First-principles data

compound, space group, system, theory, result
Si, P63/mmc, "Te on Si's site at the I3 (T2) stacking fault on (0001), charge 0", r2SCAN (VASP), tellurium Bader net charge at the nearest site to the fault plane -0.5 e; minimum Te–Si separation for the site nearest the fault plane 2.650 Å; off-center displacement of Te at the site closest to the fault plane 0.02 Å; tellurium Bader net charge away from the fault (bulk-like site) -0.5 e; shortest Te–Si bond length far from the fault 2.640 Å; off-center displacement of Te far from the fault 0.05 Å
Ge, Fd-3m, "Te on Ge's site at the extrinsic stacking fault on (111), charge 0", DFT-r2SCAN, "tellurium Bader net charge at the nearest site to the fault plane -0.22 e; d_min(Te–X) at the site nearest the fault plane, X = any neighboring atom 2.675 Å; tellurium Bader net charge away from the fault (bulk-like site) -0.20 e; shortest bond length of Te in the bulk-like region away from the fault 2.746 Å; relaxation volume at a bulk-like site far from the fault plane 20.9 Å3"